Simulation summary

At the PBEsol + Kubo-Greenwood level, random substitution of aluminum by copper in RhAl (#221) (6% of Al sites, equivalent to 2.8 per 100 total lattice sites, no thermal vibrations, isotropic average) (remark: not checked against measurements; the extrapolation to zero broadening is over 20% unsure) shows a residual resistivity of 14.8 μΩ cm and a residual resistivity per defect concentration of 5.2 μΩ cm per % of sites.